| compound | case | functional | remark | stable charge state q for any E<sub>F</sub> in the a-In<sub>2</sub>O<sub>3</sub> gap [e] |
|---|---|---|---|---|
| near-interface O vacancy with 2 N substituted for 2 O beside it, for amorphous HfO<sub>2</sub> on amorphous In<sub>2</sub>O<sub>3</sub> | z = 1.0 Å into amorphous HfO<sub>2</sub>, with z = 0 at interface 1 | r²SCAN | one site in one model; shallow levels aren't counted; involves a charge at which two N have bonded as N2 or its anion; the defect moves or rebonds away from this site; its depth differs with its charge | 6 |